Within SevenNet-0 (machine-learned potential), CuZnO2 (P-4m2, no. 115) is found to have a lowest optical phonon at the zone centre (negative if imaginary) of 96.09 cm⁻¹.
ZnTaO3 (Pm-3m, no. 221) was studied in SevenNet-0 (machine-learned potential), where its lowest optical phonon at the zone centre (negative if imaginary) equals -144.3 cm⁻¹.